Computed values

DFT (PBEsol) predicts that trigonal MoTiSi3C5 (#156) ((0001) biaxial strain, ε = +1%) has a volume per atom of 11.5 Å³/atom.

PET-OMat-S (machine-learned potential) predicts that orthorhombic W2B3 (#44) has a frequency of the lowest Γ-point optical mode (negative values denote imaginary frequencies) of 135.0 cm-1.

DFT (PBEsol) gives cubic La3Ge (#221) (remark: doubtful) an electron-phonon interaction constant lambda of 1.698 and an electron MFP at room temperature of 1.309 nm.

DFT (r2SCAN) gives orthorhombic Bi4Se3O4 (#38) an electron effective mass m* of 0.44 mₑ.

DFT (LDA) gives hexagonal ScTeH (#187) a frequency of the lowest Γ-point optical mode (negative values denote imaginary frequencies) of 226.4 cm-1.

DFT (r2SCAN) gives Nb5MoCN5 (P3m1) (remark: doubtful) a 300 K lattice-scattering resistivity in the basal plane of 24.83 μΩ·cm, a phonon-limited resistivity along the c axis at room temperature of 687.9 μΩ·cm, an electron-phonon interaction constant lambda of 0.238 and an electron MFP at room temperature of 7.229 nm.

DFT (PBEsol) predicts that hexagonal MgV4C2Sb (#187) has a room-temperature resistivity of 77.7 μΩ·cm.

r2SCAN+rVV10 gives rhombohedral CuSrGe2 (#166) (remark: doubtful: it includes the strain energy of another functional's geometry) an enthalpy of formation of -0.37 eV atom⁻¹.

r2SCAN+D4 predicts that orthorhombic MgSiN2 (Pna21) (+1.6% biaxial strain in the (001) plane) has an E_strained − E_unstrained of 6.731 meV atom⁻¹ and an average in-plane stress (tensile positive) of 6.499 GPa.

HISS gives TiNbSi4C6 (Pmm2) a Debye temperature (elastic) of 776.0 K.

r2SCAN+rVV10 gives monoclinic cadmium cyanamide (#12) an enthalpy of formation of -0.07 eV atom⁻¹.

PET-MAD-S 1.6 (machine-learned potential) predicts that orthorhombic InAu2Ba2 (#71) has a GH of 16.13 GPa, a VRH Young's modulus of 42.51 GPa, a Voigt-Reuss-Hill Poisson ratio ν_VRH of 0.318, a longitudinal sound velocity vl (polycrystalline) of 2.675 km/s, an aggregate shear-wave velocity VS of 1.383 km/s and a Debye temperature (elastic) of 147.0 K.